compound & space group & system & method & remark & initial-state O 1s BE shift vs. pristine bulk (one atom, 3.3 Å from defect center) [eV] & initial-state O 1s BE shift vs. pristine bulk (one atom, 3.4 Å from defect center) [eV] & initial-state O 1s BE shift vs. pristine bulk (one atom, 3.6 Å from defect center) [eV] & initial-state O 1s BE shift vs. pristine bulk (one atom, 3.7 Å from defect center) [eV] & mean initial-state O 1s binding energy shift of 2 atoms at 3.8 Å from the defect centre, relative to the pristine crystal [eV] & initial-state O 1s BE shift vs. pristine bulk (one atom, 5.2 Å from defect center) [eV] \\
\hline
monoclinic zirconium(IV) oxide & P2$_1$/c & Al-F pair ($\mathrm{Al_{Zr}}$–$\mathrm{F_{O}}$), charge state 0, at the O site coordinated by 3 Zr at 2.05–2.16 Å & DFT-r2SCAN & such values missed their lab check & 0.07 & -0.01 & -0.05 & 0.08 & 0.04 & 0.14 \\